DFT results

At the G0W0 from r²SCAN level, yttrium oxide bromide (YOBr) (space group R3̄m, no. 166) shows a calculated E_g,dir − E_g (G0W0, no excitonic effects) of 0.26 eV.
According to G0W0 from r²SCAN, Li₂BaSnS₄ (space group I4̄2m, no. 121) has a calculated E_g,dir − E_g (G0W0, no excitonic effects) of 0.00 eV.
At the G0W0 from r²SCAN level, GeSi₂O₆ (space group I4̄2d, no. 122) shows a calculated E_g,dir − E_g (G0W0, no excitonic effects) of 0.00 eV.
At the G0W0 from r²SCAN level, RbBe₂PS (space group I4mm, no. 107) shows a calculated E_g,dir − E_g (G0W0, no excitonic effects) of 0.08 eV.
At the G0W0 from r²SCAN level, CaInBr3 (space group Cmcm) shows a calculated E_g,dir − E_g (G0W0, no excitonic effects) of 0.29 eV.
According to G0W0 from r²SCAN, NaIn4Br5 (space group Immm) has a calculated E_g,dir − E_g (G0W0, no excitonic effects) of 0.61 eV.
At the G0W0 from r²SCAN level, Cs₅NaSe₃ (space group Amm2, no. 38) shows a calculated E_g,dir − E_g (G0W0, no excitonic effects) of 0.00 eV.
At the G0W0 from r²SCAN level, CsAlS₂ (space group P4̄3m, no. 215) shows a calculated E_g,dir − E_g (G0W0, no excitonic effects) of 0.00 eV.
At the G0W0 from r²SCAN level, beta-calcium tetraborate shows a calculated E_g,dir − E_g (G0W0, no excitonic effects) of 0.38 eV.
At the G0W0 from r²SCAN level, double perovskite Cs2AgInBr6 (space group Fm-3m) shows a calculated E_g,dir − E_g (G0W0, no excitonic effects) of 0.00 eV.
According to G0W0 from r²SCAN, magnesium aluminium hydride (MgAl₂H₈) (space group P3̄m1, no. 164) has a calculated E_g,dir − E_g (G0W0, no excitonic effects) of 0.33 eV.
According to G0W0 from r²SCAN, Li₂H₂SeS (space group Pma2, no. 28) has a calculated E_g,dir − E_g (G0W0, no excitonic effects) of 0.00 eV.